DFT results

When butanal adsorbed on Si(100)-(2×1), with one OH and one H on each dimer, and every OH on the same side of the row (coverage 0.85 per nm², reacted: its O on 1 Si, 1 of its C on 1 Si, inserted into a surface bond, and in the surface 1 Si-Si bond opened) is calculated with r2SCAN+rVV10 (remark: not checked against measurements; other products may be lower), the reactive adsorption energy from the gas (negative if exothermic) is -1.87 eV.